DFT results

At the r2SCAN+rVV10 level, the reaction Si-O + NH3 → Si-NH2 + H-O of one molecule with one Si-O bond in a-SiO2 with OH:Si = 1:6 (Si36O75H6 cell) (at one 1.61 Å bond picked as typical, with the attacked Si bonded to 4 O, and the leaving O to 2 Si at an angle of 134° to the bond, at the transition state) (remark: the glass is a bond-switching model) shows a Bader charge of the attacked Si of 3.23 e, a Bader charge of the leaving O of -1.55 e, a Bader charge of the molecule's N of -1.53 e and a Bader charge of the transferred H of 0.55 e.